Computed values

PBEsol gives the band of the Si-O stretch of OH bonded to Si (mixed with the motion of the slab's own bonds; bend of OH bonded to Si; the higher in wavenumber of 2 such; 4 modes per cell) at the reacting site after the step Zn-O-H* + HfCl4 → Zn-O-HfCl3* + HCl (earlier: ZnMe2 binds at O-H and loses Me as CH4, then H2O replaces the grafted group's Me with OH, releasing CH4) on α-cristobalite SiO2(101) with 4.9 single silanols per nm² (1.6 nm² cell) (remark: not checked against measurements; the product may have lower forms; rough, from few k-points) an IR band intensity per simulation cell (sum over both field directions parallel to the surface) of 270 km/mol.